* WMoSSe<sub>3</sub> (Pm, monoclinic): rev-vdW-DF2 (remark: doubtful) effective mass of electrons 0.66 m_0
* K4Na2PBi (P-6m2): DFT (r2SCAN) effective mass of electrons 0.12 m_0
* Ni2In-type barium difluoride, at 4 GPa: DFT (LDA) effective mass of electrons 0.52 m_0
* potassium metathiosilicate (C2/m, monoclinic): TPSS effective mass of electrons 0.88 m_0
* strontium zinc tungstate (Fm-3m, cubic): DFT-PBEsol effective mass of electrons 1.59 m_0
* RbLiCuAs (P2<sub>1</sub>/m, monoclinic), +3% biaxial strain in the (001) plane: TASK effective mass of electrons 0.35 m_0
* KHBr<sub>2</sub> (I4/mcm, tetragonal), +4.5% shear strain between [001] and [100]: rSCAN effective mass of electrons 0.35 m_0
* MgB<sub>2</sub>Se<sub>4</sub> (I4/m, tetragonal): LMBJ effective mass of electrons 0.52 m_0
* W<sub>3</sub>MoSe<sub>4</sub>Te<sub>4</sub> (Cm, monoclinic): rev-vdW-DF2 (remark: doubtful) effective mass of electrons 0.53 m_0
* BaPb<sub>2</sub>Te<sub>3</sub> (P-3m1, trigonal), -1% biaxial strain in the (0001) plane: rMS-RPBEl effective mass of electrons 0.20 m_0
* Cs<sub>2</sub>TlRhCl<sub>6</sub> (Fm-3m, cubic): DFT (r2SCAN) effective mass of electrons 0.47 m_0
* Mg<sub>2</sub>BeCd<sub>2</sub>HgSe<sub>6</sub> (Pm, monoclinic): DFT (LDA) effective mass of electrons 0.11 m_0
* LiYTi<sub>2</sub>O<sub>6</sub> (R3, rhombohedral), +1% uniaxial strain along [11-20], other dimensions held: hybrid DFT (HSE06) (remark: doubtful) effective mass of electrons 2.36 m_0
* B6NAs5 (Pmm2): GFN1-xTB (tight binding) effective mass of electrons 0.38 m_0
* C<sub>6</sub>H<sub>11</sub>AuCl<sub>2</sub>S<sub>3</sub> (P2<sub>1</sub>2<sub>1</sub>2<sub>1</sub>, orthorhombic), +2% uniaxial strain along [001]: HSE06+D3 effective mass of electrons 2.34 m_0
* Na<sub>2</sub>LaInSe<sub>4</sub> (P2/m, monoclinic): DFT-PBEsol effective mass of electrons 0.12 m_0
* AgZnNbO<sub>4</sub> (I-4, tetragonal), +1.5% biaxial strain in the (001) plane, other dimensions held: DFT (LDA) effective mass of electrons 0.65 m_0
* NaSrHfNbO6 (F-43m): LAK effective mass of electrons 0.57 m_0
* SrTaAsO<sub>6</sub> (P312, trigonal): hybrid DFT (HSE06) effective mass of electrons 0.62 m_0
* Sc3GaAl3N7 (R3m), +1% uniaxial strain along [1-100]: DFT-PBEsol (remark: doubtful) effective mass of electrons 0.43 m_0
* TaI<sub>3</sub>Br (C2/m, monoclinic): SCAN effective mass of electrons 1.39 m_0
* KMgBiI<sub>6</sub> (P312, trigonal), at 3 GPa: DFT (r2SCAN) effective mass of electrons 0.69 m_0
* boron monoselenide (R-3m, rhombohedral), at 4 GPa: HSE06+D3 effective mass of electrons 0.32 m_0
* carbon dioxide-III, at 2 GPa: DFT (LDA) effective mass of electrons 1.44 m_0
* C<sub>2</sub>CdN<sub>2</sub>Se<sub>2</sub> (P2<sub>1</sub>/c, monoclinic): DFT (LDA) effective mass of electrons 0.95 m_0
* ordered Ge<sub>1.5</sub>Si<sub>1.5</sub>N<sub>4</sub> (R3, rhombohedral), +3% uniaxial strain along [0001]: DFT (r2SCAN) effective mass of electrons 0.33 m_0
* C<sub>12</sub>H<sub>32</sub>N<sub>2</sub>O<sub>9</sub> (C2, monoclinic): DFT (LDA) (remark: doubtful) effective mass of electrons 8.93 m_0
* Pb3STeSe (C2/m), -1.2% biaxial strain parallel to (100): DFT (r2SCAN) effective mass of electrons 0.16 m_0
* ZrS<sub>2</sub>I<sub>2</sub> (P-1, triclinic): DFT (LDA) effective mass of electrons 1.64 m_0
* YAlGeO5 (Pbam), +2.25% shear strain between [100] and [001]: DFT (r2SCAN) effective mass of electrons 0.49 m_0
* Ga<sub>2</sub>SiGeO<sub>6</sub> (P31m, trigonal), at 9 GPa: DFT (r2SCAN) effective mass of electrons 0.37 m_0
* sodium aurate (Cmcm, orthorhombic), +3% uniaxial strain along [010], other dimensions held: AM05 effective mass of electrons 0.76 m_0